Simulation summary

interstitial H near the SiO2/Si(001) interface under 1.5% biaxial compressive strain (1.4 Å into the amorphous SiO2 from interface 1, bonded to 1 Si at charge +1, bonded to 1 O at charge -1) was studied in TASK (remark: one site in one model; shallow levels aren't counted), where its stable charge q for E_V ≤ E_F ≤ E_C of Si equals 1 e.